Computed values

Ni2Pd2SbAs (P4mm) was studied in BLYP, where its density of states within about 0.2 eV of the Fermi energy equals 0.754 states/eV per atom.
Within r²SCAN, HfRuIn5 (P4/mmm) is found to have a density of states within about 0.2 eV of the Fermi energy of 0.396 states/eV per atom, a GH of 36.53 GPa, a modulus of elasticity (Hill average) of 97.39 GPa, a C11 of 151.0 GPa, a C12 of 55.49 GPa and a C13 of 80.02 GPa.
Au5NiBi (P4/mmm) was studied in HISS, where its density of states within about 0.2 eV of the Fermi energy equals 0.345 states/eV per atom, its C11 equals 139.9 GPa, its C12 equals 107.1 GPa, its C13 equals 93.34 GPa, its C33 equals 150.7 GPa and its C44 equals 33.81 GPa.
Within r²SCAN, EuPtAl2 (R-3m) is found to have a density of states within about 0.2 eV of the Fermi energy of 0.731 states/eV per atom, an average vF of 3.206 10⁵ m/s, a near-EF spin polarization of 69.94 %, a GH of 43.92 GPa, a modulus of elasticity (Hill average) of 109.4 GPa and a largest on-site spin moment of 7.003 μ_B.